[WC] TiPtAl in P63/mmc, no. 194 (remark: doubtful: it includes the strain energy of another functional's geometry): E_form = -0.93 eV per atom
[DFT-PBEsol] Ta4ReWMnCr in Pmm2, no. 25: calculated bandgap energy = 0.00 eV
[PBE0] ordered Hf0.75Zr0.25PdGe in Pm, no. 6, -1% biaxial strain in the (001) plane: E_strain = 3.279 meV/atom, average in-plane normal stress (+ tensile, − compressive) = -3.132 GPa
[DFT-HSE06] TiPdPt6 in C2/m (remark: doubtful: it includes the strain energy of another functional's geometry): E_form = -0.54 eV per atom
[DFT-r2SCAN] Ag2AuCu5 in Amm2, no. 38, at 5 GPa: density of states N(E) averaged over approximately E_F ± 0.2 eV = 0.265 states/eV per atom
[rSCAN] CuAlS2 in Cm, no. 8 (remark: doubtful: it includes the strain energy of another functional's geometry): total energy with respect to the I-42d-ordered phase = 122.3 meV/atom
[DFT (LDA)] Zn2PbSe4 in I-42m, no. 121 (remark: doubtful: it includes the strain energy of another functional's geometry): E_form = -0.38 eV per atom
[PET-OMat-S (machine-learned potential)] full-Heusler TiRu2Ga: G_H = 82.56 GPa, Hill-averaged Young's modulus = 218.5 GPa, elastic stiffness coefficient c11 = 300.1 GPa, elastic stiffness coefficient c12 = 159.7 GPa, elastic stiffness coefficient c44 = 91.99 GPa, polycrystalline Poisson's ratio ν (Hill average) = 0.324
[DFT-HSE06] ordered W0.5Mo0.5Se0.75Te1.25 in Cm, no. 8, at 2 GPa: calculated bandgap energy = 1.09 eV
[DFT-r2SCAN] ordered GaTa0.25Nb0.75O4 in C2, no. 5: atomic volume = 10.6 Å^3/atom
[DFT-r2SCAN] 33R-SiC in R3m, no. 160, at 8 GPa: calculated bandgap energy = 2.37 eV [expt.: SiC (33R, R3m) at ambient pressure: band gap 3.0 eV]
[PET-OMat-S (machine-learned potential)] MgSnC2N4 in R-3m, no. 166: elastic stiffness coefficient c44 = 6.87 GPa, polycrystalline Poisson's ratio ν (Hill average) = 0.423, polycrystalline longitudinal elastic wave velocity v_l = 5.026 km s⁻¹, transverse sound velocity v_t of the polycrystalline aggregate = 1.831 km s⁻¹, elastic Debye temperature θ_D = 257.9 K
[TM] C3H9ClSn in P21/m, no. 11, at 2 GPa (remark: doubtful): m_e* = 0.60 mₑ
[BEEF-vdW] Be4FeGe in F-43m: E_form = -0.05 eV per atom
[DFT-PBEsol] TaPt6Sn in P4/mmm: elastic stiffness coefficient c33 = 332.2 GPa, elastic stiffness coefficient c44 = 63.23 GPa, polycrystalline Poisson's ratio ν (Hill average) = 0.360, polycrystalline longitudinal elastic wave velocity v_l = 4.243 km s⁻¹, transverse sound velocity v_t of the polycrystalline aggregate = 1.986 km s⁻¹, elastic Debye temperature θ_D = 265.3 K
[DFT-HSE06] In2Al5P5Sb2 in R3m, no. 160, +3% uniaxial strain along [11-20]: calculated bandgap energy = 0.70 eV
[HSEsol+SOC] Ti2Au2AlTl in P-4m2, no. 115 (remark: without LO-TO splitting): maximum zone-center phonon frequency (no LO-TO splitting) = 307 1/cm
[optB88-vdW] CsRb2Ag3BiSb in R3m, no. 160: E_form = -0.38 eV per atom
[PET-OMat-S+D3(BJ) (machine-learned potential)] La2SnBr2 in R-3m, no. 166, -1% biaxial strain in the (0001) plane: atomic volume = 34.6 Å^3/atom
[DFT (LDA)] C6H4BBrO2 in C2/c, no. 15, -0.75% biaxial strain in the (001) plane: m_e* = 1.62 mₑ
[DFT-PBEsol] Ti3Co2Ni in C2/c, no. 15, -2.25% uniaxial strain along [001]: atomic volume = 12.9 Å^3/atom
[DFT-r2SCAN] Mg3Co4Ga in P4/mmm, no. 123, on the lattice of Mg3Rh4Ga (remark: doubtful: the cells may be in different spin or electronic states, so their differences needn't come from the stated change): net spin moment = 0.68 μB/atom
[DFT-r2SCAN] Ru5Rh in C2/m, no. 12, -2.4% biaxial strain in the (001) plane (remark: doubtful): E_strain = 32.95 meV/atom
[DFT-HSE06] NbCo3NiAg in Cc, no. 9: net spin moment = 0.84 μB/atom